DFT results

Within r2SCAN, trigonal ZrNb2N3 (space group P-3m1) is found to have a density of 7.926 g/cm³, a mean distance to the nearest neighbour of 2.225 Å, a lattice constant a of 3.163 Å, a lattice constant c of 7.715 Å and a mean distance from the Zr site to its 6 nearest neighbours of 2.264 Å.

Within PBE, trigonal SnZn5S6 (space group P3m1) is found to have a density of 4.033 g/cm³, a mean distance to the nearest neighbour of 2.385 Å, a lattice constant a of 3.869 Å, a lattice constant c of 20.26 Å and a mean distance from the Sn site to its 4 nearest neighbours of 2.794 Å.

monoclinic AgNi5Sn2 (space group Pm) was studied in LDA, where its density equals 10.25 g/cm³, its mean distance to the nearest neighbour equals 2.555 Å, its lattice constant a equals 4.599 Å, its lattice constant b equals 4.250 Å, its lattice constant c equals 5.294 Å and its β of the conventional cell equals 90.01 °.

orthorhombic GeZrO3 (space group Amm2) was studied in PBE, where its density equals 4.880 g/cm³, its mean distance to the nearest neighbour equals 1.956 Å, its lattice constant a equals 4.023 Å, its lattice constant b equals 5.821 Å, its lattice constant c equals 6.156 Å and its mean distance from the Ge site to its 5 nearest neighbours equals 2.362 Å.

Within PBEsol, monoclinic Mo2Ti2Si3Ge (space group Pm) is found to have a density of 6.227 g/cm³, a mean distance to the nearest neighbour of 2.564 Å, a lattice constant a of 5.108 Å, a lattice constant b of 2.951 Å, a lattice constant c of 7.863 Å and a β of the conventional cell of 90.00 °.

cubic Ti (space group Fm-3m) was studied in PBE, where its density equals 4.586 g/cm³, its mean distance to the nearest neighbour equals 2.905 Å, its lattice constant a equals 4.108 Å and its mean distance from the Ti site to its 12 nearest neighbours equals 2.905 Å. In experiments on Ti (P63/mmc), the density is 4.5 g/cm³ (wire). In experiments on Ti (fcc, Fm-3m), a = 4.02 Å (film, nanostructure, nanocrystalline, initial growth stage, ion-beam sputtered).

Within PBEsol, YAl4BN6 (space group P3m1) is found to have a density of 3.744 g/cm³, a mean distance to the nearest neighbour of 1.841 Å, a lattice constant a of 3.136 Å, a lattice constant c of 15.19 Å and a mean distance from the Al site to its 4 nearest neighbours of 1.897 Å.

Within PBEsol, PbFI (space group P4/nmm) is found to have a density of 7.415 g/cm³, a mean distance to the nearest neighbour of 2.805 Å, a lattice constant a of 4.159 Å, a lattice constant c of 9.142 Å and a mean distance from the I site to its 13 nearest neighbours of 3.765 Å. Measurements on it find a = 4.235, c = 8.81 Å (PbFCl type).

Within PBEsol, orthorhombic CoPt3Si8 (space group Pmmm) is found to have a density of 8.024 g/cm³, a mean distance to the nearest neighbour of 2.378 Å, a lattice constant a of 3.937 Å, a lattice constant b of 5.740 Å, a lattice constant c of 7.957 Å and a mean distance from the Pt site to its 8 nearest neighbours of 2.486 Å.

orthorhombic Ga2TeS (space group Fmmm) was studied in r2SCAN, where its density equals 4.862 g/cm³, its mean distance to the nearest neighbour equals 2.616 Å, its lattice constant a equals 6.451 Å, its lattice constant b equals 11.08 Å, its lattice constant c equals 11.43 Å and its mean distance from the Ga site to its first shell of neighbours equals 3.173 Å.

Within PBE, parascandolaite (KMgF3) is found to have a density of 3.006 g/cm³, a mean distance to the nearest neighbour of 2.194 Å, a lattice constant a of 4.051 Å and a mean distance from the Mg site to its 6 nearest neighbours of 2.026 Å. Measurements on it find a density of 3.2 g/cm³ and a = 4.008 Å (cubic perovskite).

Within PBE+D3(BJ), hexagonal TaMoN2Br2 (space group P-6m2) is found to have a density of 8.555 g/cm³, a mean distance to the nearest neighbour of 2.363 Å, a lattice constant a of 3.086 Å, a lattice constant c of 10.94 Å and a mean distance from the Ta site to its 6 nearest neighbours of 2.624 Å.

monoclinic Ga4Se3Te3 (space group C2/m) was studied in rev-vdW-DF2, where its density equals 6.112 g/cm³, its mean distance to the nearest neighbour equals 2.645 Å, its lattice constant a equals 18.42 Å, its lattice constant b equals 3.932 Å, its lattice constant c equals 6.798 Å and its β of the conventional cell equals 97.36 °.

Within PBEsol, hexagonal TiSiO4 (space group P63mc) is found to have a density of 1.865 g/cm³, a mean distance to the nearest neighbour of 1.662 Å, a lattice constant a of 5.609 Å, a lattice constant c of 9.146 Å and a mean distance from the Ti site to its 4 nearest neighbours of 1.799 Å.

WVB2 (space group Pmm2) was studied in PBE, where its density equals 9.836 g/cm³, its mean distance to the nearest neighbour equals 2.013 Å, its lattice constant a equals 2.964 Å, its lattice constant b equals 3.174 Å, its lattice constant c equals 4.601 Å and its mean distance from the B site to its 6 nearest neighbours equals 2.097 Å.

Within PBE, CoNbSi2 (space group Pmmm) is found to have a density of 6.463 g/cm³, a mean distance to the nearest neighbour of 2.560 Å, a lattice constant a of 3.508 Å, a lattice constant b of 3.729 Å, a lattice constant c of 4.086 Å and a mean distance from the Nb site to its 12 nearest neighbours of 2.673 Å.

rutile IrO2 was studied in PBEsol, where its density equals 11.70 g/cm³, its mean distance to the nearest neighbour equals 1.959 Å, its lattice constant a equals 4.485 Å, its lattice constant c equals 3.165 Å and its mean distance from the Ir site to its 6 nearest neighbours equals 1.982 Å. As measured, IrO2 (P42/mnm) has a density of 11.7 g/cm³ (tetragonal, 298 K) and a = 4.49, c = 3.14 Å (rutile).

Within PBEsol, monoclinic LuSbBi (space group C2) is found to have a density of 10.35 g/cm³, a mean distance to the nearest neighbour of 3.038 Å, a lattice constant a of 6.188 Å, a lattice constant b of 6.073 Å, a lattice constant c of 17.26 Å and a β of the conventional cell of 90.01 °.

Within PBEsol, Na3PAs2Cl2 (space group Fmm2) is found to have a density of 2.827 g/cm³, a mean distance to the nearest neighbour of 2.520 Å, a lattice constant a of 9.179 Å, a lattice constant b of 12.93 Å, a lattice constant c of 6.348 Å and a mean distance from the Cl site to its 5 nearest neighbours of 2.816 Å.

rhombohedral ScInGa2O6 (space group R3) was studied in PBEsol, where its density equals 6.050 g/cm³, its mean distance to the nearest neighbour equals 1.970 Å, its lattice constant a equals 5.221 Å, its lattice constant c equals 13.79 Å and its mean distance from the In site to its 6 nearest neighbours equals 2.181 Å.

LaNbO4 (space group P-4m2) was studied in r2SCAN, where its density equals 6.506 g/cm³, its mean distance to the nearest neighbour equals 2.154 Å, its lattice constant a equals 3.619 Å, its lattice constant c equals 5.764 Å and its mean distance from the La site to its 4 nearest neighbours equals 2.285 Å. In experiments on LaNbO4 (monoclinic, C2/c), the density is 5.906 g/cm³ (powder, X-ray density, XRD unit cell).

orthorhombic W3O5Se4 (space group Amm2) was studied in rev-vdW-DF2, where its density equals 5.859 g/cm³, its mean distance to the nearest neighbour equals 2.030 Å, its lattice constant a equals 3.767 Å, its lattice constant b equals 7.576 Å, its lattice constant c equals 18.82 Å and its mean distance from the Se site to its first shell of neighbours equals 2.414 Å.

trigonal TaSn4S9Se (space group P3m1) was studied in PBE+D3(BJ), where its density equals 5.158 g/cm³, its mean distance to the nearest neighbour equals 2.564 Å, its lattice constant a equals 3.613 Å, its lattice constant c equals 29.15 Å and its mean distance from the Ta site to its 6 nearest neighbours equals 2.573 Å.

trigonal Fe2PdCu (space group P3m1) was studied in PBEsol, where its density equals 9.439 g/cm³, its mean distance to the nearest neighbour equals 2.560 Å, its lattice constant a equals 2.593 Å, its lattice constant c equals 8.510 Å and its mean distance from the Cu site to its 12 nearest neighbours equals 2.597 Å.